Ba3Ti4Cr2O15 (space group C2, monoclinic) by PBE+U → ΔEf -3.1 eV atom⁻¹
HfVS4 (space group P-4m2, tetragonal) by PBE (remark: doubtful: it includes the strain energy of another functional's geometry) → ΔEf -0.8 eV atom⁻¹
Sr2SnTiO6 (space group Pmm2, orthorhombic) by PBEsol → ΔEf -2.8 eV atom⁻¹
Hf4Pt3NiGe4 (space group R3m, rhombohedral) by SCAN → ΔEf -1.2 eV atom⁻¹
ScTi6Mo (space group P-6m2) by PBE → ΔEf 0.1 eV atom⁻¹
In5P2As3 (space group Imm2) by r2SCAN → ΔEf -0.4 eV atom⁻¹
HfWN2 (space group P3m1, trigonal) by PET-OMat-S (machine-learned potential) → ΔEf -0.6 eV atom⁻¹
HfVO4 (space group R-3m, rhombohedral) by r2SCAN → ΔEf -3.0 eV atom⁻¹
BaPdAgIn2 (space group I4mm, tetragonal) by SevenNet-0 (machine-learned potential) → ΔEf -0.5 eV atom⁻¹
MgZnSi2Sb4 (space group I-4) by PBEsol → ΔEf 0.0 eV atom⁻¹
PdNi6AgIn4 (space group Pmm2, orthorhombic) by PBEsol (remark: doubtful: it includes the strain energy of another functional's geometry) → ΔEf 0.0 eV atom⁻¹
Hf2NbTi3C6 (space group C2/m, monoclinic) by r2SCAN → ΔEf -1.0 eV atom⁻¹
LiAlS2 (space group P3m1, trigonal) by r2SCAN+D3(BJ) → ΔEf -1.4 eV atom⁻¹
Pb2HfZrO6 (space group P4/mmm, tetragonal) by LDA (remark: doubtful: it includes the strain energy of another functional's geometry) → ΔEf -2.9 eV atom⁻¹
Pb6CdZnSe8 (space group P2/m, monoclinic) by RPBE (remark: doubtful: it includes the strain energy of another functional's geometry) → ΔEf -0.6 eV atom⁻¹
HfSiO4 (space group Fmmm, orthorhombic) by PBE → ΔEf -3.0 eV atom⁻¹ [observed: HfSiO4 (hafnon (zircon structure), I41/amd): formation enthalpy = -2050.6 kJ/mol (298 K, drop solution calorimetry)]
ZnIn2HfO6 (space group R-3, rhombohedral) by SevenNet-l3i5 (machine-learned potential) → ΔEf -2.0 eV atom⁻¹
WRe3O12 (space group Pmm2) by BLYP (remark: doubtful: it includes the strain energy of another functional's geometry) → ΔEf -1.8 eV atom⁻¹
MgZn2-type TiZn2 by TPSS (remark: doubtful: it includes the strain energy of another functional's geometry) → ΔEf -0.2 eV atom⁻¹
TiIn (space group R-3m, rhombohedral) by LDA (remark: doubtful: it includes the strain energy of another functional's geometry) → ΔEf 0.0 eV atom⁻¹
Tl2TeI6 (space group Fm-3m, cubic) by vdW-DF (remark: doubtful: it includes the strain energy of another functional's geometry) → ΔEf -0.7 eV atom⁻¹
W2O3S3 (space group Cmm2, orthorhombic) by r2SCAN+rVV10 (remark: doubtful: it includes the strain energy of another functional's geometry) → ΔEf -1.2 eV atom⁻¹
Ga2InSb3 (space group P3m1, trigonal) by PBEsol → ΔEf -0.1 eV atom⁻¹
Ti3W2Al11 (space group P4mm, tetragonal) by PBE → ΔEf -0.3 eV atom⁻¹